* B4Mo3V (space group Pm): DFT-LDA (remark: doubtful: it includes the strain energy of another functional's geometry) enthalpy of mixing ΔH_mix from the Pnma end members VB and MoB -11.06 meV atom⁻¹